{"compound": "cubic Cu3Au(111)/α-W(111) stack, coincidence cell 3", "method": "r2SCAN+rVV10", "work of separation (WoS) [J m-2]": 3.68, "d_min (film–substrate) [angstrom]": 2.47, "work function of Cu3Au minus that of W [eV]": 0.811}
{"compound": "F-43m ZnTe(110) on F-43m InAs(110)", "method": "r2SCAN+rVV10", "work of separation (WoS) [J m-2]": 1.11, "d_min (film–substrate) [angstrom]": 2.42, "potential step due to the interface dipole [eV]": 0.0911}
{"compound": "P63/mmc MoTe2(0001) on P42/mnm MgH2(110), fit 2", "method": "r2SCAN+rVV10", "work of separation (WoS) [J m-2]": 0.273, "d_min (film–substrate) [angstrom]": 2.95, "potential step due to the interface dipole [eV]": 0.130}
{"compound": "P41212 TeO2(100) on Pnma GeSe(100)", "method": "r2SCAN+rVV10", "work of separation (WoS) [J m-2]": 0.355, "d_min (film–substrate) [angstrom]": 3.10, "potential step due to the interface dipole [eV]": 0.246}
{"compound": "cubic MgTe2(100)/cubic BaSe(100) stack", "method": "r2SCAN+rVV10", "work of separation (WoS) [J m-2]": 0.344, "d_min (film–substrate) [angstrom]": 3.06, "potential step due to the interface dipole [eV]": 0.755}
{"compound": "hexagonal Li3As(0001)/cubic InP(111)B stack", "method": "r2SCAN+rVV10", "work of separation (WoS) [J m-2]": 1.35, "d_min (film–substrate) [angstrom]": 2.60, "potential step due to the interface dipole [eV]": -1.35}
{"compound": "bcc Na(110)/hexagonal Tb(10-11) stack, coincidence cell 3", "method": "r2SCAN+rVV10", "work of separation (WoS) [J m-2]": 0.987, "d_min (film–substrate) [angstrom]": 3.48, "work function of Na minus that of Tb [eV]": -0.351}
{"compound": "Pnma ThS2(011) on R-3c ZnCO3(10-14)", "method": "r2SCAN+rVV10", "work of separation (WoS) [J m-2]": 0.794, "d_min (film–substrate) [angstrom]": 2.39, "potential step due to the interface dipole [eV]": -0.0883}